Calculated properties

At the hybrid DFT (HSE06) level, body-centered tetragonal C(101) surface (6.5 Å film, hydrogen-capped) shows a theoretical smallest direct gap of 4.096 eV. In the lab, bulk C (diamond, Fd-3m) shows a smallest direct gap of 7.4 eV (298 K).
According to DFT (LDA), the (11-20) surface of CuCrS2 (space group R3m) (3.5 Å film) has a largest spin moment on one atom of 3.241 μB.
According to DFT (PBE), Sn substituting for Ga in CoCuGaAs (space group Pmn21) (1 in 8) has a density of states within about 0.4 eV of the Fermi level of 0.450 states/eV per atom.
At the DFT (PBEsol) level, L10 AuAg(110) surface (space group P4/mmm) (4.1 Å film) shows a work function of 4.76 eV.